Computed values

| compound | symmetry | system | functional | remark | result |
|---|---|---|---|---|---|
| Zr₃Te₂S₄(0001) slab | P3m1 | - | the study of adsorption in HSE06+D4 (starting from r2SCAN+rVV10's structures) | on one of two sides that nearly tie | adsorption energy ΔE_H calculated with HSE06+D4 0.95 eV |
| hafnium zirconium nitride HfZrN | P3m1 | (101̄1) surface | the study of adsorption in HSE06+D4 (starting from r2SCAN's structures) | on one of two sides that nearly tie | adsorption energy ΔE_H calculated with HSE06+D4 -1.61 eV |
| La-Cu compound LaCu₃ | P6₃/mmc | (101̄0) surface | the study of adsorption in HSE06+D4 (starting from r2SCAN's structures) | - | adsorption energy ΔE_H calculated with HSE06+D4 -0.55 eV |
| titanium tin oxide Ti₃SnO | Cmcm | (130) surface | the study of adsorption in HSE06+D4 (starting from r2SCAN's structures) | - | adsorption energy ΔE_H calculated with HSE06+D4 -1.43 eV |
| niobium nickel boride NbNiB₂ | Pnma | (001) surface | the study of adsorption in HSE06+D4 (starting from r2SCAN's structures) | - | adsorption energy ΔE_H calculated with HSE06+D4 -1.09 eV |
| Ti2CuSb3 | P-4m2 | (001) surface | the study of adsorption in HSE06+D4 (starting from r2SCAN's structures) | - | adsorption energy ΔE_H calculated with HSE06+D4 -0.11 eV |
| titanium vanadium carbide TiV₂C₃ | C2/m | (131) surface | the study of adsorption in HSE06+D4 (starting from r2SCAN's structures) | - | adsorption energy ΔE_H calculated with HSE06+D4 -0.10 eV; adsorption energy ΔE_N calculated with HSE06+D4 -0.03 eV; HSE06+D4 adsorption energy difference (H minus N) -0.07 eV |
| B2 RuAl(110) slab | Pm3̄m | - | the study of adsorption in HSE06+D4 (starting from r2SCAN's structures) | - | adsorption energy ΔE_H calculated with HSE06+D4 -1.05 eV; ΔE_ads(CO) at the HSE06-D4 level -2.58 eV; ΔΔE_ads(H − CO) with the D4-corrected HSE06 hybrid functional 1.53 eV |
| strontium indium aluminum telluride SrInAlTe₄ | I222 | (010) surface, slab: large | the study of adsorption in HSE06+D4 (starting from r2SCAN's structures) | - | adsorption energy ΔE_H calculated with HSE06+D4 1.21 eV |
| cubic perovskite BaNbO₃(100) slab | Pm3̄m | slab: large | the study of adsorption in HSE06+D4 (starting from r2SCAN's structures) | on one of two sides that nearly tie | adsorption energy ΔE_H calculated with HSE06+D4 -0.442 eV |
| beta′-MoO₃(001) slab | - | - | the study of adsorption in HSE06+D4 (starting from r2SCAN's structures) | - | adsorption energy ΔE_H calculated with HSE06+D4 -0.79 eV |
| hafnium zirconium phosphide HfZrP | Pnnm | (100) surface | the study of adsorption in HSE06+D4 (starting from r2SCAN's structures) | - | adsorption energy ΔE_H calculated with HSE06+D4 -1.432 eV |